Simulation summary

| compound | case | theory | remark | reactive adsorption energy from the gas (negative if exothermic) [eV] |
|---|---|---|---|---|
| 2,2,6,6-tetramethyl-3,5-heptanedione (enol) adsorbed on Si(100)-(2×1), with one H on each dimer atom | coverage 0.42 per nm², reacted: C11H21O2 (with H from the surface, on Si) | RPBE-D3//r2SCAN+rVV10 | not checked against measurements; other products may be lower | -1.00 |
| SiH3Cl adsorbed on hydroxylated monoclinic HfO2(-111), with 2.3 terminal OH and 2.3 bridging OH per nm² | coverage 0.76 per nm², reacted: split into SiH3 (on Hf and O) and Cl (on Hf), 1 Si-Cl bond opened | ωB97M-V//r2SCAN+rVV10 | not checked against measurements; other products may be lower | -1.83 |
| Hf(OEt)4 adsorbed on α-cristobalite SiO2(101) with 4.9 single silanols per nm² | coverage 0.61 per nm², reacted: HfC8H21O4 (with H from the surface, on O) | r2SCAN+rVV10 | this method missed its lab check; counts from the monomer, though the vapour can be largely dimers; other products may be lower | -2.26 |
| SiCl4 adsorbed on amorphous InGaZnO4 with 6.9 OH per nm² | coverage 0.86 per nm², reacted: split into SiCl3 (on O) and Cl (on Ga), 1 Si-Cl bond opened | HSE06-D3//r2SCAN+rVV10 | not checked against measurements; one small patch, and a learned potential made the glass; the surface is metastable, as it has a lower form; other products may be lower | -2.51 |
| COS adsorbed on Ir(111)-(2×2)-O with 0.25 ML O in fcc hollows | coverage 0.98 per nm², reacted: split into CO (on Ir) and S (on Ir), 1 S-C bond opened | r2SCAN+rVV10 | not checked against measurements; other products may be lower | -3.32 |
| F2 adsorbed on β-Si3N4(0001) with 6.0 NH2 and 6.0 NH per nm² | coverage 0.67 per nm², reacted: split into NH2F (with NH2 from the surface, unbound) and F (on Si), 1 F-F bond opened | HSE06-D3//r2SCAN+rVV10 | not checked against measurements | -4.01 |
| adsorbed HCOOH on a bare α-Al₂O₃ (0001) surface | coverage 0.73 per nm², reacted: split into CHO2 (on Al) and H (on O), 1 O-H bond opened | HSE06-D3//r2SCAN+rVV10 | other products may be lower | -2.41 |
| MoF₆ on the clean rutile TiO₂(110) surface | coverage 0.87 per nm², reacted: split into MoOF4 (with O from the surface, on O and Ti) and 2 × F (on Ti), 2 Mo-F bonds opened | HSE06-D3//r2SCAN+rVV10 | not checked against measurements; depends on the slab's thickness; other products may be lower | -2.66 |